[r²SCAN+rVV10] α-cristobalite SiO2(101) surface with 4.9 single silanol groups per nm², band of the Si-O stretch of OH bonded to Si (one mode per cell) at the reacting site after the step O-H* + Hf(NEt2)4 → O-Hf(NEt2)3* + HNEt2, slab model with a cell area of 1.6 nm² (remark: the product may have lower forms): mean length of the stretching bonds = 1.608 Å, Cartesian force constant between the bond's two atoms (along the bond) = 28.5 eV/Å²